{"formula": "Ti8Mo2NiPt", "sg": "I4/mmm", "xc": "MACE-MPA-0 (machine-learned potential)", "remark": "doubtful: the cell and its end members may not have kept one structure", "mixing energy relative to Ti4MoNi and Ti4MoPt in the P4/mmm structure [meV/atom]": -2.687}